Computed values

Compound & Symmetry & System & Functional & Remark & Calculated energy gap [eV] \\
\hline
SnTe₂ & Fdd2 & fixed GeTe₂ cell & LDA & doubtful: the gap is so narrow that the bands may be crossed or inverted & 0.13 \\
Lu₂AsPO₈ & I4̄m2 & - & B3PW91 & - & 6.52 \\
Mg₄SnSiO₈ & F4̄3m & - & LDA & - & 3.14 \\
SnGeS4 & I-4 & +1.5% biaxial strain in the (100) plane & mBJ & - & 3.15 \\
BaRaCaSO6 & F-43m & - & HSE06 & - & 4.85 \\
CsRbH₄N₂ & Pm & - & HSE06 & - & 3.29 \\
COSe & R3m & fixed COS cell & HSE06+D3 & - & 5.08 \\
LaPdGaN & P4/nmm & - & HSE03 & - & 0.00 \\
Al₂TeSSe & Cc & - & r2SCAN & - & 2.95 \\
Rb₂MgCdAs₂ & P4̄m2 & fixed K₂MgCdAs₂ cell & HSEsol & - & 1.29 \\
Ru₂RhPt & P2/m & - & r2SCAN & - & 0.00 \\
MgPbS₂ & C2/m & - & optB88-vdW & - & 1.23 \\